With r2SCAN, we obtain for an Ag2GaInY4(11-20) slab (R-3m, No. 166) (5.1 Å film) a surface energy of 1.10 J/m².

Calculations on the (110) surface of CaYAgAl (F-43m) (12.8 Å film) with PBEsol yield a surface energy of 0.96 J/m².